First-principles data

Task: estimate the r²SCAN+rVV10 result for a surface Ni atom (bonded to 12 Ni; 2.0 Å below the surface's top heavy atom; one of 16 alike) of adsorbate-free Ni (111) facet.
Answer: shortest Ni–Ni bond length 2.44 Å and max. Ni-Ni bond distance 2.45 Å